* Cs7LiSn8 [Pa-3], (210) surface: r²SCAN surface energy γ 0.2 J/m2
* MnSc₂HfSe₆ [Fdd2]: r2SCAN+rVV10 volumetric mass density 5.60 g cm⁻³, atomisation energy per atom 5.09 eV/atom
* Ca₂CuIn [Cmcm]: r²SCAN formation enthalpy -0.3 eV/atom
* ordered K₀.₅Li₁.₅S [P3̄m1]: r²SCAN magnetization M 0.0 μ_B/atom